First-principles data

RPBE//rev-vdW-DF2 gives the elementary step *HfNI → *HfI + *N on the Hf/N-terminated (100) facet of HfN an activation energy from the adsorbed reactant of 3.59 eV.
rev-vdW-DF2 predicts that the reaction Ir(EtCp)(cod)* → Ir(cod)* + (EtCp)* on Ir(100) (cod: 1,5-cyclooctadiene) (remark: this method missed its lab check; DFT didn't follow the whole path) has an activation energy from the adsorbed reactant of 0.15 eV and a saddle-point energy with respect to the gaseous reactant of -1.66 eV.
optB88-vdW//rev-vdW-DF2 predicts that the reaction Rh(CH2CHCHCH2)(Cp)* → Rh(CH2CHCHCH2)* + (Cp)* on Rh(211) precovered with 7.9 NH per nm² (1.78 nm² surface supercell) (remark: the same calculation in rev-vdW-DF2 missed its lab check on clean surfaces' barriers) has an activation energy from the adsorbed reactant of 0.54 eV and a saddle-point energy with respect to the gaseous reactant of -0.61 eV.
RPBE//rev-vdW-DF2 gives the elementary step SiH3Cl* → SiH2Cl* + H* on the Si-terminated (10-12) surface of NbSi2 at a preadsorbed Si coverage of 13.7 nm⁻² (1.53 nm² surface supercell) (remark: the layer has a lower arrangement that the search missed; the reactant is unbound in this method, so this means little) an activation energy from the adsorbed reactant of 0.62 eV.
optB88-vdW//rev-vdW-DF2 gives the surface dissociation step CCHNH* + * → CCHN* + H* on Co/Si-terminated CoSi2(110) (remark: the same calculation in rev-vdW-DF2 missed its lab check) an activation energy from the adsorbed reactant of 1.22 eV.
optB88-vdW//rev-vdW-DF2 predicts that the reaction Ru(Me-amd)2(CO)2* → Ru(CH3NC(CH3)NCH2)(Me-amd)(CO)2* + H* on Al-terminated RuAl(100) precovered with 13.6 H per nm² (1.61 nm² cell, Me-amd: N,N'-dimethylacetamidinate) (remark: the same calculation in rev-vdW-DF2 missed its lab check on clean surfaces' barriers) has an activation energy from the adsorbed reactant of 1.05 eV and a saddle-point energy with respect to the gaseous reactant of -2.75 eV.
r2SCAN+rVV10//rev-vdW-DF2 predicts that Zr(CH3)2* → Zr(CH3)* + CH3* on D0₂₃ ZrAl3(110) (Al-terminated) (remark: the same calculation in rev-vdW-DF2 missed its lab check; the saddle has no imaginary mode on a rigid slab) has an activation energy from the adsorbed reactant of 1.11 eV.
optB88-vdW//rev-vdW-DF2 gives the dissociation of adsorbed CH3CH2OH into adsorbed CH3CHOH and H on Mo(110) with 2.3 preadsorbed Cp ligands per nm² (1.75 nm² surface supercell) (remark: the same calculation in rev-vdW-DF2 missed its lab check on clean surfaces' barriers) an activation energy from the adsorbed reactant of 0.94 eV and a reverse activation barrier from the separately adsorbed products of 1.28 eV.
rev-vdW-DF2 gives O2* → 2 O* on Ru(0001) with 3.1 nm⁻² of preadsorbed Me-amd (1.59 nm² cell, Me-amd: N,N'-dimethylacetamidinate) (remark: this method missed its lab check on clean surfaces' barriers) an activation energy from the adsorbed reactant of 0.05 eV and a reverse activation barrier from the separately adsorbed products of 3.51 eV.
optB88-vdW//rev-vdW-DF2 predicts that N(CH3)2 transfer from adsorbed AlH2(N(CH3)2) to the Al-terminated NiAl(100) surface (leaving adsorbed AlH2) (remark: the same calculation in rev-vdW-DF2 missed its lab check) has an activation energy from the adsorbed reactant of 0.88 eV and a saddle-point energy with respect to the gaseous reactant of -2.19 eV.
rev-vdW-DF2 predicts that SiH2I2* → SiH2I* + I* on Br-precovered, Si-terminated tetragonal WSi2(112) (6.4 Br/nm²) (1.24 nm² surface supercell) (remark: this method missed its lab check on clean surfaces' barriers; the surface itself rearranges; the layer has a lower arrangement that the search missed; the layer rearranges into a higher form than its reference, and a lower one may exist) has an activation energy from the adsorbed reactant of 1.87 eV.
RPBE//rev-vdW-DF2 gives the elementary step Si3H8* → SiH3SiHSiH3* + H* on CoSi(100) (Co/Si termination, Si precoverage 13.7 nm⁻²) (1.17 nm² surface supercell) (remark: the reactant is unbound in this method, so this means little) an activation energy from the adsorbed reactant of 0.55 eV.
rev-vdW-DF2 gives bond cleavage in CHNH* to yield CH* and NH* on the Si-terminated HfSi(210) slab (bulk cell with b < c < a) (remark: this method missed its lab check) an activation energy from the adsorbed reactant of 1.01 eV.
r2SCAN+rVV10//rev-vdW-DF2 gives the reaction AlH(CH3)2* → Al(CH3)2* + H* on Al/Cu-terminated θ-CuAl2(101) (remark: the same calculation in rev-vdW-DF2 missed its lab check; it probably has a faster way to split) an activation energy from the adsorbed reactant of 0.11 eV and a saddle-point energy with respect to the gaseous reactant of -1.55 eV.
rev-vdW-DF2 gives loss of CH3CH(CH2)CH3 from cyclopentadienyl Al(CH3CH(CH2)CH3)2(Cp)* to give Al(CH3CH(CH2)CH3)(Cp)* and CH3CH(CH2)CH3* on the Al termination of Ni2Al3(10-11) (remark: this method missed its lab check; an adsorbate's ring lies on the surface, and has nearly left its metal) an activation energy from the adsorbed reactant of 0.41 eV.
rev-vdW-DF2 gives the reaction Ti(N(CH3)2)2Cl2* → Ti(N(CH3)2)2Cl* + Cl* on Al-terminated Al3Ti(110) precovered with 7.1 CH3 per nm² (1.4 nm² surface supercell) (remark: this method missed its lab check on clean surfaces' barriers; an adsorbed state may be short-lived; the layer has a lower arrangement that the search missed; the layer rearranges into a higher form than its reference, and a lower one may exist; the search may have missed a lower arrangement of the layer; the layer is metastable; only an estimate, as no saddle converged) an activation energy from the adsorbed reactant of 0.71 eV.
RPBE//rev-vdW-DF2 gives the reaction CH3C(CH2)N* → CH2C(CH2)N* + H* on Al/Cu-terminated η2-CuAl(001) (axes b < c < a) (remark: the barrier may be too low, as DFT didn't follow the whole path) an activation energy from the adsorbed reactant of 1.23 eV.
RPBE//rev-vdW-DF2 predicts that SiH2I2* → SiHI2* + H* on I-precovered, Si-terminated tetragonal MoSi2(112) (5.6 I/nm²) (1.24 nm² surface supercell) (remark: the surface itself rearranges; the barrier may be far too high, as the path may not begin at the reactant's lowest pose; the layer rearranges into a higher form than its reference, and a lower one may exist; the search may have missed a lower arrangement of the layer; the reactant is unbound in this method, so this means little) has an activation energy from the adsorbed reactant of 2.53 eV.
optB88-vdW//rev-vdW-DF2 gives the elementary step SiH3CH3* → SiH2CH3* + H* on the Si-terminated (110) surface of Mo3Si at a preadsorbed Si coverage of 17.7 nm⁻² (1.35 nm² surface supercell) (remark: the same calculation in rev-vdW-DF2 missed its lab check on clean surfaces' barriers; the search may have missed a lower arrangement of the layer) an activation energy from the adsorbed reactant of 0.80 eV and a saddle-point energy with respect to the gaseous reactant of 0.29 eV.
rev-vdW-DF2 gives CH3CH2CH2CH2* ⟶ CH3CH2CH2CH* + H* on the Si-terminated ZrSi2(021) surface (c < a < b) (remark: this method missed its lab check) an activation energy from the adsorbed reactant of 1.05 eV.
r2SCAN+rVV10//rev-vdW-DF2 gives the reaction Mo(PF3)3* → Mo(PF3)2* + PF3* on Mo/N-terminated β-Mo2N(001) (remark: the same calculation in rev-vdW-DF2 missed its lab check; an earlier saddle may be higher; further bonds break past the saddle) an activation energy from the adsorbed reactant of 0.33 eV.
RPBE//rev-vdW-DF2 gives the reaction Ni(CH2CHCH2)2* → Ni(CH2CHCH2)(CH2CCH2)* + H* on Ni-terminated δ-Ni2Si(100) (axes b < a < c) precovered with 7.6 H per nm² (1.05 nm² surface supercell) (remark: the layer rearranges into a higher form than its reference, and a lower one may exist; the barrier may be too low, as DFT didn't follow the whole path) an activation energy from the adsorbed reactant of 1.10 eV and a saddle-point energy with respect to the gaseous reactant of 0.40 eV.
rev-vdW-DF2 gives the reaction SiH3Cl* → SiH2Cl* + H* on Si-terminated IrSi(011) (axes b < a < c) precovered with 2.5 CH2CHCH2 per nm² (1.57 nm² cell) (remark: this method missed its lab check on clean surfaces' barriers; the layer rearranges into a higher form than its reference, and a lower one may exist; DFT didn't follow the whole path) an activation energy from the adsorbed reactant of 0.35 eV, a reverse activation barrier from the separately adsorbed products of 2.45 eV, a saddle-point energy with respect to the gaseous reactant of 0.04 eV and an ETS(covered) − ETS(clean), both relative to the gas phase of 0.44 eV.
RPBE//rev-vdW-DF2 gives the reaction Si2Cl6* → 2 SiCl3* on Si-terminated TaSi2(10-12) precovered with 15.7 F per nm² (1.53 nm² surface supercell) (remark: the surface itself rearranges; the layer rearranges into a lower form than its reference; the layer has a lower arrangement that the search missed; the barrier may be far too high, as the path may not begin at the reactant's lowest pose; counts from the reactant's rearranged layer; the top may be too high, as its layer is in a higher form than the reactant's; the search may have missed a lower arrangement of the layer; may include a further rebuilding of the surface; further bonds break past the saddle; the reactant is unbound in this method, so this means little) an activation energy from the adsorbed reactant of 5.41 eV.
optB88-vdW//rev-vdW-DF2 predicts that the loss of one O atom from adsorbed CH3C(O)O to the Pt(111) surface, leaving CH3CO* and O* (remark: the same calculation in rev-vdW-DF2 missed its lab check) has an activation energy from the adsorbed reactant of 1.49 eV.
RPBE//rev-vdW-DF2 gives the reaction Ni(acac)2* → Ni(CH3C(O)CHC(CH2)O)(acac)* + H* on Ni/Si-terminated NiSi(111) precovered with 7.8 Ni per nm² (1.54 nm² cell, acac: acetylacetonate) an activation energy from the adsorbed reactant of 1.22 eV and a saddle-point energy with respect to the gaseous reactant of 0.97 eV.
rev-vdW-DF2 predicts that the reaction ScCp2Cl* → Sc(cyclo[CCHCHCHCH])CpCl* + H* on Sc/Si-terminated ScSi(010) (axes c < a < b) (remark: this method missed its lab check) has an activation energy from the adsorbed reactant of 0.63 eV and a saddle-point energy with respect to the gaseous reactant of -1.83 eV.
optB88-vdW//rev-vdW-DF2 gives the reaction Ti(CH3)Cl3* → TiCl3* + CH3* on Si/Ti-terminated Ti5Si3(0001) (remark: the same calculation in rev-vdW-DF2 missed its lab check; the program warned about an electronic state; a stray imaginary mode, so a lower structure may lie near; it probably has a faster way to split) an activation energy from the adsorbed reactant of 0.24 eV.
RPBE//rev-vdW-DF2 predicts that the reaction Ta(NH2)(HI)I4* → Ta(NH2)I4* + HI* on N-terminated ε-TaN(10-11) (remark: further bonds break past the saddle) has an activation energy from the adsorbed reactant of 0.23 eV.
rev-vdW-DF2 gives SiCl3F* dissociation to SiCl3* and F* on C54-phase TiSi2(131) with mixed Si/Ti termination (indexed with a < b < c) (remark: this method missed its lab check; the path may rise further; only an estimate, as no saddle converged; further bonds break past the saddle) an activation energy from the adsorbed reactant of 0.12 eV and a saddle-point energy with respect to the gaseous reactant of -0.64 eV.
optB88-vdW//rev-vdW-DF2 predicts that the RhF6* → RhF5* + F* step on RhSi(011) with Si termination, MnP prototype, axes b < a < c, and 12.6 H per nm² preadsorbed (1.58 nm² surface supercell) (remark: the same calculation in rev-vdW-DF2 missed its lab check on clean surfaces' barriers; it may split as it lands) has an activation energy from the adsorbed reactant of 0.15 eV.
RPBE//rev-vdW-DF2 gives the reaction Si3H8* → SiH3SiH2SiH2* + H* on Ru/Si-terminated CsCl-type RuSi(110) precovered with 6.2 CO per nm² (0.97 nm² cell) (remark: it may split as it lands; the reactant is unbound in this method, so this means little) an activation energy from the adsorbed reactant of 0.65 eV.